1. the aqueous conversion of [Pd(C2H6NO)(H2O)2]⁺ (square planar, singlet, ligand bound by 1 alcohol O and 1 amine N) to [Pd(C2H7NO)(OH)(H2O)2]⁺ (square planar, singlet, ligand bound by 1 amine N, protonated at alcohol O), balanced by liquid water; ligand, in any protonation state: ethanolamine: ωB97M-V/SMD//B3LYP-D4 with 12 explicit outer waters and a learned potential's vibrations (remark: not checked against measurements; unsure by about 10 kJ/mol) standard-state Gibbs free energy change (25 °C) 22.0 kJ mol⁻¹
2. beta-Si<sub>3</sub>N<sub>4</sub>, silicon-on-nitrogen antisite defect complexed with magnesium on the silicon site, nitrogen site having 3 silicon neighbours, mean distance 1.74 Å, excess of spin-up over spin-down worth 1 μB at charge -2 and 0 μB at charge -3: hybrid DFT (HSE06) (remark: the pair isn't bound at some charges) ε(−2/−3) − E<sub>v</sub> 4.27 eV, E<sub>c</sub> − ε(−2/−3) 1.49 eV